Computed values

Crystal & Theory & Remark & Result \\
\hline
CdF$_2$(110)/Ga$_2$AsP(100) [zincblende (110)] & r2SCAN+rVV10 & - & work of interfacial separation 1.54 J/m²; shortest distance across the interface 1.91 Å; interface dipole -0.346 eV \\
P63/mmc GaS(0001) on P63/mmc Sc2O2S(0001), fit 2 & r2SCAN+rVV10 & - & work of interfacial separation 0.265 J/m²; shortest distance across the interface 3.11 Å; interface dipole -0.0316 eV \\
Im-3m Fe(111) on Fm-3m Cs2ZrCl6(111) & r2SCAN+rVV10 & this method failed a lab check: work of separation & work of interfacial separation 0.583 J/m² \\
SrF$_2$(111)/InN(0001)A & r2SCAN+rVV10 & - & work of interfacial separation 0.758 J/m²; shortest distance across the interface 2.18 Å \\
TaON(100)/ScTaO$_4$(010) & r2SCAN+rVV10 & - & work of interfacial separation 1.80 J/m²; shortest distance across the interface 2.05 Å; interface dipole 1.43 eV \\
BaSnO$_3$(110)/SnO$_2$(100) & r2SCAN+rVV10 & - & work of interfacial separation 2.26 J/m²; shortest distance across the interface 2.03 Å; interface dipole -1.43 eV \\
AcH$_2$(110)/NaBr(110) & r2SCAN+rVV10 & this method failed a lab check: work of separation & work of interfacial separation 0.826 J/m² \\
cubic TaN(100)/hexagonal GaN(10$\bar{1}$0) & r2SCAN+rVV10 & this method failed a lab check: work of separation & work of interfacial separation 2.36 J/m² \\
Al(111)/HfB$_2$(0001) & r2SCAN+rVV10 & - & work of interfacial separation 3.64 J/m²; shortest distance across the interface 2.75 Å; contact potential difference (CPD) -0.803 eV \\
YGe(010)/CoSi$_2$(111) & r2SCAN+rVV10 & - & work of interfacial separation 2.37 J/m²; shortest distance across the interface 2.40 Å; contact potential difference (CPD) -0.932 eV \\
ZrC(100)/Pd$_4$S(001) & r2SCAN+rVV10 & - & work of interfacial separation 3.16 J/m²; shortest distance across the interface 2.06 Å; contact potential difference (CPD) -0.868 eV \\
BaF$_2$(111)/hexagonal MoS$_2$(0001) & r2SCAN+rVV10 & - & work of interfacial separation 0.266 J/m²; shortest distance across the interface 2.90 Å; interface dipole 0.136 eV \\
W$_2$C(101)/BAs(111)A, lattice match 3 & r2SCAN+rVV10 & this method failed a lab check: work of separation & work of interfacial separation 3.72 J/m² \\
AuSn(10$\bar{1}$1)/V$_3$Ge(100) & r2SCAN+rVV10 & - & work of interfacial separation 2.87 J/m²; shortest distance across the interface 2.58 Å; contact potential difference (CPD) 0.884 eV \\
KCl(100)/AgAlSe$_2$(101) & r2SCAN+rVV10 & - & work of interfacial separation 0.341 J/m²; shortest distance across the interface 2.26 Å; interface dipole -1.43 eV \\
Li(110)/V$_2$AlC(0001) & r2SCAN+rVV10 & - & work of interfacial separation 2.12 J/m²; shortest distance across the interface 2.66 Å; contact potential difference (CPD) -1.67 eV \\
HfSiO$_4$(101)/CdTe(110) & r2SCAN+rVV10 & - & work of interfacial separation 0.444 J/m²; shortest distance across the interface 2.37 Å; interface dipole -0.358 eV \\
Al(100)/CaS(100) & r2SCAN+rVV10 & this method failed a lab check: work of separation & work of interfacial separation 0.580 J/m² \\
Pm-3m TiRu(100) on Pm-3m BaZrO3(100) & r2SCAN+rVV10 & this method failed a lab check: work of separation & work of interfacial separation 3.11 J/m² \\
Pt(111)/V$_3$B$_4$(112) & r2SCAN+rVV10 & - & work of interfacial separation 4.44 J/m²; shortest distance across the interface 2.06 Å; contact potential difference (CPD) 1.10 eV \\
Al(100)/SrMg$_2$Sb$_2$(10$\bar{1}$1) & r2SCAN+rVV10 & this method failed a lab check: work of separation & work of interfacial separation 0.692 J/m² \\
Na$_2$Se(110)/SnSe(100) (Pnma), lattice match 2 & r2SCAN+rVV10 & - & work of interfacial separation 0.483 J/m²; shortest distance across the interface 2.90 Å; interface dipole -0.734 eV \\
MgO(100)/SrTiO$_3$(100) & r2SCAN+rVV10 & - & work of interfacial separation 1.06 J/m²; shortest distance across the interface 2.06 Å; interface dipole -1.02 eV \\
WSe$_2$(0001)/NiPS$_3$(001) & r2SCAN+rVV10 & - & work of interfacial separation 0.328 J/m²; shortest distance across the interface 3.73 Å; interface dipole 0.0873 eV \\
SnO$_2$(100)/Se(10$\bar{1}$0) & r2SCAN+rVV10 & - & work of interfacial separation 0.370 J/m²; shortest distance across the interface 2.68 Å; interface dipole 0.992 eV \\
YOCl (2L) & r2SCAN+rVV10 & - & interlayer separation energy 0.205 J/m²; shear stiffness 10.1 GPa/nm; vdW gap between facing atomic planes 3.00 Å \\
Ti(0001)/TaN(10$\bar{1}$0) (P$\bar{6}$m2), lattice match 3 & r2SCAN+rVV10 & - & work of interfacial separation 4.62 J/m²; shortest distance across the interface 1.91 Å; contact potential difference (CPD) -0.752 eV \\
TlSbTe$_2$(10$\bar{1}$4)/InAs(110) & r2SCAN+rVV10 & - & work of interfacial separation 0.672 J/m²; shortest distance across the interface 2.79 Å; interface dipole -0.513 eV \\
Cu(100)/TmMg(100) & r2SCAN+rVV10 & - & work of interfacial separation 2.87 J/m²; shortest distance across the interface 2.54 Å; contact potential difference (CPD) 1.44 eV \\
YTaO$_4$(001)/Nb$_2$O$_5$(100) & r2SCAN+rVV10 & - & work of interfacial separation 2.42 J/m²; shortest distance across the interface 2.02 Å; interface dipole -0.211 eV \\
Ir(100)/cubic ZnS(100), lattice match 2 & r2SCAN+rVV10 & this method failed a lab check: work of separation & work of interfacial separation 2.83 J/m² \\
MgF$_2$(101)/LaBr$_3$(10$\bar{1}$0) & r2SCAN+rVV10 & - & work of interfacial separation 0.458 J/m²; shortest distance across the interface 2.56 Å; interface dipole -0.401 eV \\